First-principles data

Crystal	Symmetry	Functional	Nearest neighbours (Se–Se) [Å]	Nearest neighbours (Sn–S) [Å]	Nearest neighbours (Cs–S) [Å]
CsSnSeS2	P-1	r2SCAN+rVV10	2.38	2.42	3.51